We ran HSE06 on N_{Se} in monoclinic Ba₂SiSe₄ (#11) (Wyck. 4f, x/a = 0.01, y/b = 0.51, z/c = 0.28) (remark: further charges may be stable) and found that its acceptor ionization energy (0/1−) is 0.76 eV and its (0/1−) defect level below the bottom of the conduction band is 2.49 eV.
When Ga vacancy in Ga7BN8 (Cm) (site 4b at 0.34 0.24 0.17) is calculated with HSE06, the (2+/1+) defect level above the top of the valence band is 0.75 eV, the (2+/1+) defect level below the bottom of the conduction band is 2.67 eV, the (1+/0) defect level above the top of the valence band is 1.64 eV, the donor ionization energy (1+/0) is 1.78 eV, the (0/2−) defect level above the top of the valence band is 2.07 eV and the (0/2−) defect level below the bottom of the conduction band is 1.35 eV.
When Sb_{Ge} in wurtzite-stannite copper zinc germanium sulfide is calculated with HSE06, the (1+/0) defect level above the top of the valence band is 0.78 eV, the donor ionization energy (1+/0) is 0.99 eV, the acceptor ionization energy (0/1−) is 1.11 eV and the (0/1−) defect level below the bottom of the conduction band is 0.66 eV.
We ran HSE06 on Sn_{Sb} in half-Heusler TmPtSb (remark: 4f levels left out) and found that its acceptor ionization energy (0/1−) is 0.01 eV and its (0/1−) defect level below the bottom of the conduction band is 0.60 eV.